Calculated properties

r2SCAN+rVV10 gives Nb3 Pt2 (space group #139) a ΔEf of -0.6 eV/atom.
MACE-MPA-0 (machine-learned potential) predicts that Mg2 Pb2 S5 Sn1 (space group #160) has a lowest zone-centre optic mode frequency (negative when imaginary) of 29.58 1/cm.
DFT-PBEsol predicts that Sc2Zr2FeRuCo2 (space group I4mm) (+2.4% biaxial strain in the (001) plane) has a V/N of 16 A^3/atom.
DFT-PBEsol gives Al4 O7 Sr1 (space group #15) (+2% (001) biaxial strain) (remark: without LO-TO splitting) a top zone-centre optical mode of 910 1/cm.
DFT-r2SCAN predicts that Te1 Ti2 (space group #139) has a length of lattice vector a of 3.536 Å, a lattice parameter c of 8.755 Å, a density of 6.776 g/cm^3 and an average nearest-neighbor distance of 2.889 Å.
DFT-PBEsol gives Cs2 F6 Hg1 Na1 (space group #225) (at 4 GPa) a lowest zone-centre optic mode frequency (negative when imaginary) of 73.10 1/cm.
DFT-r2SCAN gives chalcopyrite AgAlTe2 (at 2 GPa) a lowest zone-centre optic mode frequency (negative when imaginary) of 27.44 1/cm, a directionally averaged lattice thermal conductivity κL at 300 K of 1.659 W m⁻¹ K⁻¹, a phonon thermal conductivity κph in the plane normal to c at 300 K of 1.740 W m⁻¹ K⁻¹, a κL,c(300 K) of 1.497 W m⁻¹ K⁻¹ and an average lattice thermal conductivity of the isotopically pure crystal at 300 K of 1.667 W m⁻¹ K⁻¹.
DFT-PBEsol gives Cd5Hg2S6Se (space group Imm2) (+2% uniaxial strain along [100]) a ΔE vs. the undeformed cell of 1.492 meV per atom and a σ (uniaxial, tension positive) of 0.948 GPa.
DFT-HSE06 gives Ge2 S1 Se1 Te2 (space group #156) (remark: doubtful: it includes the strain energy of another functional's geometry) a ΔEf of 0.1 eV/atom.
DFT-HSE06 predicts that Cl1 H4 K5 (space group #71) (in the unit cell of Rb5H4Cl) has a lowest zone-centre optic mode frequency (negative when imaginary) of 25.12 1/cm.
optB86b-vdW predicts that Cd1 K2 S3 Se1 Sn1 (space group #8) has a calculated min. direct gap of 1.382 eV.
PET-OMAD-S (machine-learned potential) predicts that Sc2O2Te (space group P-3m1) has an elastic modulus C44 of 70.90 GPa, an isotropic Poisson ratio (VRH) of 0.294, a speed of sound (longitudinal, polycrystalline) of 6.124 km/s, a polycrystalline shear wave velocity of 3.306 km/s and a Debye temperature derived from elastic moduli of 440.2 K.
DFT-PBEsol gives Cd1 Se1 Te3 Zn3 (space group #160) a V/N of 28 A^3/atom.
PET-OMAD-S (machine-learned potential) predicts that BaSrCd2Zn2 (space group P-3m1) has an elastic modulus C44 of 12.01 GPa, an isotropic Poisson ratio (VRH) of 0.323, a speed of sound (longitudinal, polycrystalline) of 2.938 km/s, a polycrystalline shear wave velocity of 1.504 km/s and a Debye temperature derived from elastic moduli of 166.2 K.
MACE-MPA-0 (machine-learned potential) predicts that As1 B1 Si2 (space group #122) (+0.5% (100) biaxial strain) has a ΔE vs. the undeformed cell of 0.300 meV per atom and an average in-plane stress (σxx + σyy)/2 (tensile > 0) of 0.597 GPa.
optB86b-vdW predicts that Pd7 Ti1 (space group #225) has a V/N of 15 A^3/atom.